Computed values

crystal & space group & functional & incompressibility [GPa] \\
\hline
OsO₃ (osmium(VI) oxide) & Pm3̄m & PET-MAD-S 1.6 (machine-learned potential) & 239 \\